Computed values

one Re atom on free-standing pristine monolayer 1T-TiS2, at the transition state for passing through by r²SCAN+rVV10 -> out-of-plane distance from the centre plane of the sheet 0.28 Å, atoms-in-molecules (AIM) charge on Re 0.71 e, Hirshfeld magnetic moment of Re 0.03 μB, spin moment of the whole cell (N↑ − N↓) 1 μB, d_min(Re–S) 2.29 Å, d_min(Re–Ti) 2.55 Å
isolated Ti atom on a suspended pristine 1T-ZrS2 monolayer, at the highest point of the minimum-energy path through the sheet by r²SCAN+rVV10 -> out-of-plane distance from the centre plane of the sheet 0.55 Å, atoms-in-molecules (AIM) charge on Ti 1.43 e, Hirshfeld magnetic moment of Ti 0.07 μB, spin moment of the whole cell (N↑ − N↓) 0 μB, d_min(Ti–S) 2.33 Å, d_min(Ti–Zr) 2.70 Å